Simulation summary

compound, space group, method, mean Bader charge (Ca) [e], mean Bader charge (Ir) [e], mean Bader charge (Al) [e]
Al7Ir4Ca3, #12, r2SCAN, 1.37, -3.70, 1.53